Calculated properties

| crystal | space group | case | theory | remark | formation energy per atom [eV/atom] |
|---|---|---|---|---|---|
| barium iridium lead oxide (BaIrPbO₆) | P312, no. 149 | - | DFT-PBEsol | doubtful | -1.33 |
| MnPt5Ga4 | P4/mmm | - | DFT-HSE06 | - | -0.71 |
| Mg-Y-Ag compound MgY₂Ag | P4mm, no. 99 | - | DFT-HSE06 | doubtful: it includes the strain energy of another functional's geometry | -0.14 |
| Li2TaBiSe6 | R-3 | - | DFT (LDA) | doubtful: it includes the strain energy of another functional's geometry | -0.56 |
| bismuth aluminum fluoride (BiAlF₆) | R-3, no. 148 | - | SevenNet-0 (machine-learned potential) | - | -2.95 |
| tantalum manganese selenide (TaMnSe₅) | P2₁/m, no. 11 | - | BEEF-vdW | not the ground state; doubtful: it includes the strain energy of another functional's geometry | -0.52 |
| ordered W₀.₅Mo₀.₅Co₄Al | P3m1, no. 156 | - | DFT-HSE06 | doubtful: it includes the strain energy of another functional's geometry | 0.06 |
| ordered BiScSe₂Te₀.₂₅S₀.₇₅ | Pm, no. 6 | - | r2SCAN+D3(BJ) | doubtful: it includes the strain energy of another functional's geometry | -1.15 |
| RuIrNi3Al5 | P-1 | P-1 order with 33% unlike pairs | DFT-r2SCAN | - | -0.59 |
| barium gadolinium selenide (BaGd₂Se₃) | P-3m1, no. 164 | - | DFT-PBEsol | not the ground state | -1.96 |
| Mn-Fe-Pt-Ni compound Mn₂Fe₂PtNi₃ | I4mm, no. 107 | - | WC | doubtful: it includes the strain energy of another functional's geometry | -0.05 |
| yttrium oxide (Y₃O₂) | R-3m, no. 166 | - | DFT-PBEsol | - | -2.33 |
| YAlCO | R-3m | - | DFT-r2SCAN | - | -1.92 |
| Sr-Cu-Sn compound Sr₂Cu₆Sn | C2/m, no. 12 | - | DFT-PBEsol | - | -0.07 |
| CuIn4MnSe8 | R3m | - | DFT-r2SCAN | - | -0.65 |
| Ge₅Sn | Cmmm, no. 65 | - | DFT-PBEsol | - | 0.24 |
| Sn₃SSe₂Te₃ | P3m1, no. 156 | - | r2SCAN+rVV10 | - | -0.26 |
| In₂CuLiSe₂S₂ | C2, no. 5 | - | PET-OMAD-S+D3(BJ) (machine-learned potential) | - | -0.67 |
| tin lead arsenide (SnPbAs₂) | R3m, no. 160 | - | DFT (LDA) | - | 0.04 |
| Ni-Au-Cu-Sn compound Ni₃AuCu₂Sn₂ | Amm2, no. 38 | - | SevenNet-l3i5 (machine-learned potential) | - | -0.09 |
| Y3Pd3CdPb2 | Amm2 | - | DFT-PBEsol | - | -0.76 |
| ordered Mg₀.₈Hg₀.₂Te | R-3m, no. 166 | - | MS-PBEl | - | -0.66 |
| Ba2MoWO8 | I-4 | - | AM05 | doubtful: it includes the strain energy of another functional's geometry | -2.64 |
| Co-Fe-Ni compound CoFe₄Ni₃ | C2, no. 5 | - | DFT-r2SCAN | - | -0.03 |